We ran PW6B95-D3(BJ)//ωB97X-D3(BJ) on the gas-phase reaction Ru(EtCp)(dmpd) + SiH(NH2)3 → RuH(EtCp) + Si(NH2)3(CH(C(CH2)(CH3))2) (second reactant: a molecular model of a hydride on nitride; surface modeled: silicon nitride; dmpd: 2,4-dimethylpentadienyl) (remark: not checked against measurements; DFT didn't confirm the whole path; the saddle lies below the separated products; part of the path wasn't followed, so the barrier may be higher) and found that its enthalpy of the singlet transition state relative to the separated reactants at 298 K is 125.0 kJ mol⁻¹.
We ran PW6B95-D3(BJ)//ωB97X-D3(BJ) on the gas-phase ligand exchange InF3 + SiCl4 → InClF2 + SiCl3F (remark: not checked against measurements; part of the path wasn't followed, so the barrier may be higher) and found that its enthalpy of the singlet transition state relative to the separated reactants at 298 K is -25.7 kJ mol⁻¹.
We ran r²SCAN-D4//ωB97X-D3(BJ) on the addition MoO2(acac)2(g) + HCHO(g) → Mo(HCOO)(acac)2(OH)(g) (acac: acetylacetonate) (remark: not checked against measurements) and found that its enthalpy of the transition state at 298 K relative to the separated reactants for step 1 of 2 on the triplet pathway is 202.4 kJ mol⁻¹.
We ran CCSD(T)//ωB97X-D3(BJ) on the exchange reaction IrCl(CO)3(g) + Si2H6(g) → IrH(CO)3(g) + SiH3SiH2Cl(g) (remark: not checked against measurements; its basis overbinds saddles with such heavy atoms, so the barrier is probably too low) and found that its enthalpy of the singlet transition state for step 1 of 2 relative to the separated reactants at 298 K is 28.1 kJ mol⁻¹.